Simulation summary

| formula | case | theory | remark | ⁷⁵As isotropic hfcc [MHz] | b(⁷⁵As) (anisotropic hf term, A∥ = a + 2b) [MHz] |
|---|---|---|---|---|---|
| cubic GaAs | B–H defect pair (B(Ga)–Hᵢ), charge 0, spin 1/2, about C3v symmetry, nucleus: As with 1 H at 2.02 Å and 3 Ga at 2.42 to 2.43 Å, with the most spin | DD-PBE0 on HSE06 geometries | the isotropic part lacks core polarization | 186 | 193 |